Formula; Space group; Case; Functional; Remark; Surface formation energy [J m-2]
TiPt7(211) slab; Fm-3m; -; r²SCAN; -; 2.0
ordered Hg0.5Zn0.5S(11-20) slab; R3m; -; r²SCAN+rVV10; -; 0.4
Hf2VFeAl2(110) slab; Cmcm; -; r²SCAN; -; 1.9
Ba13Nb14O42(01-1) slab; P-1; -; r²SCAN; -; 1.3
Zr5Al3(100) slab; I4/mcm; -; r²SCAN; -; 2.0
Ca4MgFe8O17; P1; (111) surface; r²SCAN+U+rVV10; -; 1.3
Co3Ru4(11-20) slab; R-3m; -; r²SCAN; perhaps lowered by a distortion; 2.3
TbAg4Cd(331) slab; F-43m; -; r²SCAN; -; 1.1
Sr17Cu18CdP18(10-11) slab; P-3m1; -; r²SCAN; -; 1.0
Sm2Ta3O8S2; Pbam; (130) surface; r²SCAN; -; 1.2
HgSc16Ge7Se32; P-43m; (310) surface; r²SCAN; -; 0.5
ordered GaSb0.75As0.25(101) slab; I-42m; -; r²SCAN; -; 0.7
CuZnGaS3; I-42d; (110) surface; r²SCAN; -; 0.6
Ta7Ru6B8(11-20) slab; P6/m; -; r²SCAN; -; 3.2
FeCo4Ga3(110) slab; P4/mmm; -; r²SCAN; -; 1.8
KBaAg2Po4; I4mm; (001) surface; r²SCAN; -; 0.2
ordered Cu2Mg0.125Zn0.875GeS4(212) slab; P-42m; -; r²SCAN; may be polar; 0.6
PdAg2Se(010) slab; Cmcm; -; RPBE; -; 0.1
wittichenite BiCu3S3(010) slab; -; -; r²SCAN+rVV10; -; 0.6
AgZnGaSe3(100) slab; C222; -; r²SCAN+rVV10; -; 0.5
ScZr2Sb(112) slab; P42/mmc; -; r²SCAN+rVV10; -; 1.4
Sr2Bi2O2S3(20-1) slab; C2/m; -; r²SCAN; -; 0.3
NbRhP(210) slab; Pnma; -; r²SCAN; -; 1.7
SrRhPb(201) slab; Pnma; -; r²SCAN; -; 0.8